| formula | system | theory | remark | decadic logarithm of Keq at 25 °C |
|---|---|---|---|---|
| formation of [B(C₆H₅O₂)(OH)₂] and H₂O from [B(OH)₃] and C₆H₆O₂ in aqueous solution | ligand, in any protonation state: catecholate | r2SCAN-D4/SMD//B3LYP-D4 with no outer waters | not checked against measurements, and ωB97M-V/SMD's mean absolute error on binding constants is 8.1 log units | -4.8 |
| aqueous ligand substitution [SbF(OH)₅]⁻ + HF → [SbF₂(OH)₄]⁻ + H₂O | - | DLPNO-CCSD(T)/CBS//B3LYP-D4 plus ωB97M-V/SMD solvation with no outer waters | not checked against measurements, and ωB97M-V/SMD's mean absolute error on binding constants is 8.1 log units | 7.4 |